DFT-r2SCAN predicts that cubic zinc sulfide has a direction-averaged lattice contribution to the thermal conductivity at 300 K of 34.81 W/m-K and a direction-averaged lattice contribution to the thermal conductivity at 300 K with every element isotopically pure of 39.62 W/m-K. Experimentally, it has a thermal conductivity of 27 W/(m K) (m-ZnS grade).
PET-MAD-S 1.6 (machine-learned potential) gives Al6P5As [P-4m2] (+0.8% uniaxial strain along [001]) a direction-averaged lattice contribution to the thermal conductivity at 300 K of 55.79 W/m-K, an in-plane (⊥ c) lattice thermal conductivity at 300 K of 65.43 W/m-K, a lattice thermal conductivity κ_L along c at 300 K of 36.51 W/m-K and a direction-averaged lattice contribution to the thermal conductivity at 300 K with every element isotopically pure of 55.79 W/m-K.
DFT-r2SCAN gives wurtzite zinc telluride [P6_3mc, No. 186] (+1.12% [0001]/[1-100] shear strain) a direction-averaged lattice contribution to the thermal conductivity at 300 K of 15.26 W/m-K, an in-plane (⊥ c) lattice thermal conductivity at 300 K of 15.52 W/m-K, a lattice thermal conductivity κ_L along c at 300 K of 14.75 W/m-K and a direction-averaged lattice contribution to the thermal conductivity at 300 K with every element isotopically pure of 15.81 W/m-K. Experiment gives unstrained ZnTe (F-43m) a thermal conductivity of 18 W/(m K) (300 K, lattice part). Experiment gives unstrained ZnTe (cubic, F-43m) a thermal conductivity of 0.18 W/(cm K) (300 K).
DFT-r2SCAN predicts that magnesium zinc oxide (Mg3ZnO4) [Pmm2, No. 25] (+1.5% equibiaxial strain in (001)) has a direction-averaged lattice contribution to the thermal conductivity at 300 K of 23.73 W/m-K and a direction-averaged lattice contribution to the thermal conductivity at 300 K with every element isotopically pure of 24.52 W/m-K.
PET-OMAD-S (machine-learned potential) gives GeSiC2 [P-4m2, No. 115] (+2.4% equibiaxial strain in (001)) a direction-averaged lattice contribution to the thermal conductivity at 300 K of 185.1 W/m-K, an in-plane (⊥ c) lattice thermal conductivity at 300 K of 198.6 W/m-K, a lattice thermal conductivity κ_L along c at 300 K of 158.2 W/m-K and a direction-averaged lattice contribution to the thermal conductivity at 300 K with every element isotopically pure of 276.0 W/m-K.
PET-OMat-S+D3(BJ) (machine-learned potential) predicts that barium magnesium antimonide (BaMg2Sb2) [P-3m1, No. 164] has a direction-averaged lattice contribution to the thermal conductivity at 300 K of 6.021 W/m-K, an in-plane (⊥ c) lattice thermal conductivity at 300 K of 5.965 W/m-K, a lattice thermal conductivity κ_L along c at 300 K of 6.134 W/m-K and a direction-averaged lattice contribution to the thermal conductivity at 300 K with every element isotopically pure of 6.118 W/m-K.
PET-OMat-S (machine-learned potential) predicts that SiGe [P-6m2] has a direction-averaged lattice contribution to the thermal conductivity at 300 K of 35.90 W/m-K, an in-plane (⊥ c) lattice thermal conductivity at 300 K of 43.86 W/m-K, a lattice thermal conductivity κ_L along c at 300 K of 19.99 W/m-K and a direction-averaged lattice contribution to the thermal conductivity at 300 K with every element isotopically pure of 39.32 W/m-K.
PET-MAD-S 1.6 (machine-learned potential) predicts that γ-magnesium orthosilicate has a direction-averaged lattice contribution to the thermal conductivity at 300 K of 30.27 W/m-K and a direction-averaged lattice contribution to the thermal conductivity at 300 K with every element isotopically pure of 31.19 W/m-K. Experimentally, Mg2SiO4 (forsterite, Pnma) has a thermal conductivity of 3 W/(m K) (ceramic, 298 K).